DFT results

type-VIII clathrate silicon by r2SCAN meta-GGA -> stiffness coefficient c11 159 GPa, stiffness coefficient c12 50.1 GPa, stiffness coefficient c44 49.6 GPa
copper molybdate (#2) by r2SCAN meta-GGA -> stiffness coefficient c11 89.7 GPa, stiffness coefficient c12 63.5 GPa, stiffness coefficient c13 23.3 GPa, stiffness coefficient c22 220 GPa, stiffness coefficient c23 78.3 GPa, stiffness coefficient c33 169 GPa
DyZrSb (#139) by r²SCAN+rVV10 -> stiffness coefficient c11 123 GPa, stiffness coefficient c12 72.1 GPa, stiffness coefficient c13 48.5 GPa, stiffness coefficient c33 175 GPa, stiffness coefficient c44 47.2 GPa, stiffness coefficient c66 69.9 GPa
Ti2Nb2Mo3 (#12) by r2SCAN meta-GGA -> stiffness coefficient c11 258 GPa, stiffness coefficient c12 173 GPa, stiffness coefficient c13 128 GPa, stiffness coefficient c22 260 GPa, stiffness coefficient c23 142 GPa, stiffness coefficient c33 304 GPa